At the ωB97M-V/SMD//B3LYP-D4 level, the first transition state in the aqueous cleavage of the Si-N bond of Si(NH2)(OH)2-NH2 (a cluster model of silicon nitride) by F⁻ (3 further explicit waters, etchant at 1 mol/L, associative path; at this point: Si-F forms) shows a Wiberg index of the scissile Si–N bond to the leaving group of 0.76, a net atomic charge of the silicon centre from intrinsic atomic orbitals of 1.84 e, a leaving-nitrogen IAO charge of -1.02 e and a Wiberg bond index of the forming Si–F bond of 0.15.
At the ωB97M-V/SMD//B3LYP-D4 level, the sixth intermediate in the aqueous cleavage of the Si-N bond of Si(NH2)2F-NHSiH3 (a cluster model of silicon nitride) by H2O2 (keeping its O-O bond) (3 further explicit waters, etchant at 1 mol/L, associative path; at this point: adduct) shows a Wiberg index of the scissile Si–N bond to the leaving group of 0.43, a net atomic charge of the silicon centre from intrinsic atomic orbitals of 1.80 e and a leaving-nitrogen IAO charge of -0.94 e.